PBE+D3(BJ) predicts that W2SeTe3 in P3m1 has a cell volume per atom of 23.1 Å3/atom.